Calculated properties

* YF3(010), reaction Y* + 3 F* + 3 SiH4(g) → Y vacancy + YH3(g) + 3 SiH3F(g) at a top Y atom (originally bonded to 8 F), 1.66 nm² cell: RPBE//r²SCAN+rVV10 (remark: r2SCAN+rVV10 missed its lab check on which materials etch) overall reaction energy, normalized per atom removed 7.70 eV
* MgCl2(10-14), reaction Mg* + 2 Cl* + PMe3(g) → Mg vacancy + MgCl2(PMe3)(g) at a top Mg atom (originally bonded to 5 Cl), surface unit cell of 1.56 nm²: ωB97M-V//r²SCAN+rVV10 (remark: not checked against measurements) overall reaction energy, normalized per atom removed 2.30 eV
* β-ZrF4 (100) facet, reaction Zr* + 4 F* + 2 SiI4(g) → Zr vacancy + ZrF2I2(g) + 2 SiFI3(g) at a top Zr atom (originally bonded to 6 F), surface unit cell of 1.54 nm²: r²SCAN+rVV10 (remark: this method missed its lab check on which materials etch) overall reaction energy, normalized per atom removed 2.91 eV
* LaF3(0001), reaction La* + 3 F* + C2H6(g) → La vacancy + LaF2(C2H5)(g) + HF(g) at a top La atom (originally bonded to 9 F), 1.33 nm² cell: ωB97M-V//r²SCAN+rVV10 (remark: r2SCAN+rVV10 missed its lab check on which materials etch) overall reaction energy, normalized per atom removed 9.29 eV
* ZnF2(110), reaction Zn* + 2 F* + H2(g) → Zn vacancy + ZnHF(g) + HF(g) at a top Zn atom (originally bonded to 5 F), 1.65 nm² cell: rev-vdW-DF2//r²SCAN+rVV10 (remark: r2SCAN+rVV10 missed its lab check on which materials etch) overall reaction energy, normalized per atom removed 3.31 eV
* fluorinated bixbyite In2O3(111), F areal density 3.4 × 10¹⁴ cm⁻², reaction In* + 3 F* + 3 CH4(g) → In vacancy + In(CH3)3(g) + 3 HF(g) at a top In atom (originally bonded to 3 O and 3 F), surface unit cell of 1.78 nm²: HSE06-D3(BJ)//r²SCAN+rVV10 (remark: r2SCAN+rVV10 missed its lab check on which materials etch) overall reaction energy, normalized per atom removed 8.47 eV
* Cl-covered monoclinic HfO2(-111), 9.2 Cl atoms/nm², reaction Hf* + 4 Cl* + 4 CH3OH(g) → Hf vacancy + Hf(OCH3)4(g) + 4 HCl(g) at a top Hf atom (originally bonded to 4 O and 3 Cl), surface unit cell of 1.31 nm²: ωB97M-V//r²SCAN+rVV10 (remark: r2SCAN+rVV10 missed its lab check on which materials etch; includes the strain of a crowded layer; may include a rearrangement of the surface) overall reaction energy, normalized per atom removed 2.80 eV
* β-ZrF4(100) with one additional formula unit of ZrF4, reaction Zr* + 4 F* + Si(CH3)3(OCH3)(g) → ZrF3(OCH3)(g) + SiF(CH3)3(g) at the added Zr atom (originally bonded to 6 F), surface unit cell of 1.54 nm²: r²SCAN+rVV10 (remark: this method missed its lab check on which materials etch) overall reaction energy, normalized per atom removed 1.87 eV
* fluorinated monoclinic HfO2(-111), with 18.3 F per nm², reaction Hf* + 4 F* + 4 SiCl4(g) → Hf vacancy + HfCl4(g) + 4 SiFCl3(g) at a top Hf atom (originally bonded to already come out onto the surface, 6.3 Å from its site, and has 6 F), in a rebuilt form of the surface, 1.31 nm² cell: r²SCAN+rVV10 (remark: this method missed its lab check on which materials etch; the surface has many rebuilt forms, and lower ones may exist; the surface is metastable, as it has a lower form) overall reaction energy, normalized per atom removed 1.44 eV
* HfF4(100), reaction Hf* + 4 F* + 3 CH3SH(g) → Hf vacancy + HfF(SCH3)3(g) + 3 HF(g) at a top Hf atom (originally bonded to 6 F), surface unit cell of 1.52 nm²: ωB97M-V//r²SCAN+rVV10 (remark: r2SCAN+rVV10 missed its lab check on which materials etch) overall reaction energy, normalized per atom removed 6.48 eV
* fluorinated β-Ga2O3(010), with 11.6 F per nm², reaction Ga* + 3 F* + 3 HNMe2(g) → Ga vacancy + Ga(NMe2)3(g) + 3 HF(g) at a top Ga atom (originally bonded to 3 F and 2 O), 1.37 nm² cell: RPBE//r²SCAN+rVV10 (remark: r2SCAN+rVV10 missed its lab check on which materials etch; the surface is metastable, as it has a lower form) overall reaction energy, normalized per atom removed 4.10 eV
* BaF2(111), reaction Ba* + 2 F* + SiI4(g) → Ba vacancy + BaFI(g) + SiFI3(g) at a top Ba atom (originally bonded to 7 F), surface unit cell of 1.48 nm²: HSE06-D3(BJ)//r²SCAN+rVV10 (remark: r2SCAN+rVV10 missed its lab check on which materials etch) overall reaction energy, normalized per atom removed 4.96 eV